r2SCAN meta-GGA run on InHgAgF₆ (P4₂nm) finished: mean net atomic charge of Ag from Bader analysis = 0.82 e, mean net atomic charge of Hg from Bader analysis = 1.37 e, mean net atomic charge of In from Bader analysis = 2.20 e, mean net atomic charge of F from Bader analysis = -0.73 e
r2SCAN meta-GGA run on Pd₄NiV (C2/m) finished: mean net atomic charge of V from Bader analysis = 1.26 e, mean net atomic charge of Ni from Bader analysis = 0.17 e, mean net atomic charge of Pd from Bader analysis = -0.36 e
r2SCAN meta-GGA run on SnScBa₂O₆ (Fm-3m) finished: mean net atomic charge of Ba from Bader analysis = 1.59 e, mean net atomic charge of Sc from Bader analysis = 2.10 e, mean net atomic charge of Sn from Bader analysis = 2.55 e, mean net atomic charge of O from Bader analysis = -1.30 e
r2SCAN+rVV10 run on BiSbTe₃ (P2/m) finished: mean net atomic charge of Bi from Bader analysis = 0.77 e, mean net atomic charge of Sb from Bader analysis = 0.61 e, mean net atomic charge of Te from Bader analysis = -0.46 e
r2SCAN+U run on Np₃CdK₄O₁₂ (Im-3m) finished: mean net atomic charge of K from Bader analysis = 0.86 e, mean net atomic charge of Cd from Bader analysis = 1.40 e, mean net atomic charge of Np from Bader analysis = 2.83 e, mean net atomic charge of O from Bader analysis = -1.11 e
r2SCAN meta-GGA run on Ba₂AgB₂O₆ (C2/m) finished: mean net atomic charge of Ag from Bader analysis = 0.93 e, mean net atomic charge of Ba from Bader analysis = 1.63 e, mean net atomic charge of B from Bader analysis = 2.39 e, mean net atomic charge of O from Bader analysis = -1.50 e
r2SCAN meta-GGA run on Y₄C₇ (P2₁/c) finished: mean net atomic charge of Y from Bader analysis = 1.93 e, mean net atomic charge of C from Bader analysis = -1.10 e
r2SCAN meta-GGA run on Co₂Fe₁₃ (C2/m) finished: mean net atomic charge of Fe from Bader analysis = 0.04 e, mean net atomic charge of Co from Bader analysis = -0.27 e
r2SCAN+rVV10 run on Ag₄BaTe₃ (P4/mmm) finished: mean net atomic charge of Ag from Bader analysis = 0.17 e, mean net atomic charge of Ba from Bader analysis = 1.40 e, mean net atomic charge of Te from Bader analysis = -0.70 e
r2SCAN meta-GGA run on In₄PtMg (I4/mcm) finished: mean net atomic charge of Mg from Bader analysis = 1.55 e, mean net atomic charge of Pt from Bader analysis = -1.75 e, mean net atomic charge of In from Bader analysis = 0.05 e
r2SCAN+U run on WLaBa₂O₆ (P2₁/c) finished: mean net atomic charge of Ba from Bader analysis = 1.58 e, mean net atomic charge of La from Bader analysis = 2.08 e, mean net atomic charge of W from Bader analysis = 2.87 e, mean net atomic charge of O from Bader analysis = -1.35 e
r2SCAN meta-GGA run on Al₂Cu₄TiSc (P4/mmm) finished: mean net atomic charge of Sc from Bader analysis = 1.49 e, mean net atomic charge of Ti from Bader analysis = 1.35 e, mean net atomic charge of Cu from Bader analysis = -1.24 e, mean net atomic charge of Al from Bader analysis = 1.06 e
r2SCAN meta-GGA run on Sn₃V₁₂P (Pmmm) finished: mean net atomic charge of V from Bader analysis = 0.44 e, mean net atomic charge of Sn from Bader analysis = -1.24 e, mean net atomic charge of P from Bader analysis = -1.60 e
r2SCAN meta-GGA run on Ba3Pt3Ga8 (Immm) finished: mean net atomic charge of Ba from Bader analysis = 1.25 e, mean net atomic charge of Pt from Bader analysis = -1.20 e, mean net atomic charge of Ga from Bader analysis = -0.02 e
r2SCAN meta-GGA run on Zr2TaRu5Si2 (P4/mbm) finished: mean net atomic charge of Zr from Bader analysis = 1.74 e, mean net atomic charge of Ta from Bader analysis = 1.29 e, mean net atomic charge of Ru from Bader analysis = -1.17 e, mean net atomic charge of Si from Bader analysis = 0.54 e
r2SCAN meta-GGA run on Pt₂MgSi₂ (C2/m) finished: mean net atomic charge of Mg from Bader analysis = 1.64 e, mean net atomic charge of Pt from Bader analysis = -1.57 e, mean net atomic charge of Si from Bader analysis = 0.75 e